First-principles data

Mg2TiAu3 in P4/mmm, tetragonal, (101) facet, film 6.0 angstroms in thickness; DFT (PBEsol); specific surface energy: 1.36 J/m^2
RaSr2F6 in I4/mmm, tetragonal, (100) facet, film 6.3 angstroms in thickness; DFT (PBEsol); specific surface energy: 0.50 J/m^2
Sr2Cu in I4/mmm, tetragonal, (110) facet, film 8.0 angstroms in thickness; DFT (r2SCAN); specific surface energy: 0.48 J/m^2
Ag2CuSbSe4 in I-42m, tetragonal, (100) facet, film 8.6 angstroms in thickness; rev-vdW-DF2 (remark: doubtful: it includes the strain energy of another functional's geometry); specific surface energy: 0.49 J/m^2
Ti4GaC2Se in P-6m2, hexagonal, (11-20) facet, film 6.3 angstroms in thickness; hybrid DFT (HSE06) (remark: doubtful: it includes the strain energy of another functional's geometry); specific surface energy: 2.21 J/m^2
Sc2Cu2Zn3 in C2/m, (100) surface, 8.3 Å film; r2SCAN+D3(BJ); specific surface energy: 1.78 J/m^2
MnPt2Zn8 in Immm, orthorhombic, (010) facet, film 10.5 angstroms in thickness; hybrid DFT (HSE06) (remark: not the ground state; doubtful: it includes the strain energy of another functional's geometry); specific surface energy: 0.79 J/m^2
Ta3Ag2 in I4/mmm, (110) surface, 7.1 Å film; DFT (PBEsol); specific surface energy: 2.10 J/m^2
ZrBi in P4/nmm, tetragonal, (001) facet, film 18.8 angstroms in thickness; DFT (r2SCAN); specific surface energy: 0.18 J/m^2
NiCu3 in Pmmn, orthorhombic, (001) facet, film 17.2 angstroms in thickness; r2SCAN+rVV10; specific surface energy: 2.05 J/m^2
V2Ni3 in Cmcm, orthorhombic, (001) facet, film 6.1 angstroms in thickness; hybrid DFT (HSE06) (remark: doubtful: it includes the strain energy of another functional's geometry); specific surface energy: 2.18 J/m^2
GdAu2Si2 in I4/mmm, tetragonal, (100) facet, film 4.2 angstroms in thickness; DFT (r2SCAN); specific surface energy: 1.17 J/m^2